Computed values

According to r2SCAN, MgGa6 [P4/nbm] has a mean net atomic charge of Mg from Bader analysis of 1.56 e and a mean net atomic charge of Ga from Bader analysis of -0.26 e.
According to r2SCAN, RbC2O2 [C2/m] has a mean net atomic charge of Rb from Bader analysis of 0.90 e, a mean net atomic charge of C from Bader analysis of 0.85 e and a mean net atomic charge of O from Bader analysis of -1.30 e.
According to r2SCAN, Ti2WCo [P4/mmm] has a mean net atomic charge of Ti from Bader analysis of 1.23 e, a mean net atomic charge of W from Bader analysis of -1.25 e and a mean net atomic charge of Co from Bader analysis of -1.22 e.
At the r²SCAN+rVV10 level, Mg3In4Bi5 [C2/m] shows a mean net atomic charge of Mg from Bader analysis of 1.46 e, a mean net atomic charge of In from Bader analysis of 0.11 e and a mean net atomic charge of Bi from Bader analysis of -0.96 e.
At the r²SCAN+rVV10 level, Rb3Mg2SnBr9 [P-3m1] shows a mean net atomic charge of Rb from Bader analysis of 0.89 e, a mean net atomic charge of Mg from Bader analysis of 1.71 e, a mean net atomic charge of Sn from Bader analysis of 1.24 e and a mean net atomic charge of Br from Bader analysis of -0.81 e.
According to r2SCAN, Ag2Mg2SeO6 [C2/m] has a mean net atomic charge of Ag from Bader analysis of 0.60 e, a mean net atomic charge of Mg from Bader analysis of 1.76 e, a mean net atomic charge of Se from Bader analysis of 2.83 e and a mean net atomic charge of O from Bader analysis of -1.26 e.
At the r2SCAN level, SrMgPt2Al [I-4m2] shows a mean net atomic charge of Sr from Bader analysis of 1.41 e, a mean net atomic charge of Mg from Bader analysis of 1.57 e, a mean net atomic charge of Pt from Bader analysis of -2.33 e and a mean net atomic charge of Al from Bader analysis of 1.68 e.
According to r²SCAN+rVV10, YIn3Cl6 [P21/c] has a mean net atomic charge of Y from Bader analysis of 2.17 e, a mean net atomic charge of In from Bader analysis of 0.81 e and a mean net atomic charge of Cl from Bader analysis of -0.76 e.
At the r2SCAN level, ThZnAsN [R-3m] shows a mean net atomic charge of Th from Bader analysis of 2.35 e, a mean net atomic charge of Zn from Bader analysis of 0.58 e, a mean net atomic charge of As from Bader analysis of -1.18 e and a mean net atomic charge of N from Bader analysis of -1.75 e.
According to r2SCAN, Nd2Co15Ga2 [R-3m] has a mean net atomic charge of Nd from Bader analysis of 1.48 e, a mean net atomic charge of Co from Bader analysis of -0.22 e and a mean net atomic charge of Ga from Bader analysis of 0.14 e.
According to r²SCAN+rVV10, Rb2Sm2PaTe6 [C2/m] has a mean net atomic charge of Rb from Bader analysis of 0.80 e, a mean net atomic charge of Sm from Bader analysis of 1.77 e, a mean net atomic charge of Pa from Bader analysis of 1.93 e and a mean net atomic charge of Te from Bader analysis of -1.18 e.
At the r2SCAN level, Rb2KAsF6 [Fm-3m] shows a mean net atomic charge of Rb from Bader analysis of 0.92 e, a mean net atomic charge of K from Bader analysis of 0.88 e, a mean net atomic charge of As from Bader analysis of 2.02 e and a mean net atomic charge of F from Bader analysis of -0.79 e.